First-principles data

## Mg2 N4 Si1 Sn1 (P21), carbon substitutional on nitrogen (C_N) (site 4 of 4), 1 of 16 replaced
hybrid DFT (HSE06) results
cell length a: 5.645 Å
lattice parameter b: 5.131 Å
c-axis length: 6.738 Å
average distance from the dopant site to its nearest neighbor: 1.860 Å
change in average atomic volume: 1.126 %

## S4 V5 (I4/m), silver substitutional on vanadium (Ag_V) (12-fold site), 1 of 15 replaced
DFT (r2SCAN) results
cell length a: 9.028 Å
c-axis length: 3.147 Å
average distance from the dopant site to its 12 nearest neighbors: 2.663 Å
change in average atomic volume: 1.577 %

## nickel(II) aluminate (I41/amd), selenium substitutional on nickel (Se_Ni), 1 of 4 replaced
DFT (PBEsol) results
cell length a: 5.808 Å
c-axis length: 8.082 Å
average distance from the dopant site to its 4 nearest neighbors: 2.116 Å
change in average atomic volume: 3.779 %

## HfNbSe3Te (Pm)
r²SCAN+rVV10 results
cell length a: 6.349 Å
lattice parameter b: 3.656 Å
c-axis length: 12.77 Å
density ρ: 7.124 g/cm³
⟨dNN⟩: 2.655 Å
∠(a, c) of the conventional cell: 90.11 °